Simulation summary

Calculations on one Mn atom on free-standing monolayer 1T-TiS2 with one S vacancy in the upper face (where it lands from below) with r2SCAN+rVV10 (remark: this method missed its lab check) yield a height above the sheet's mid-plane of -2.38 Å.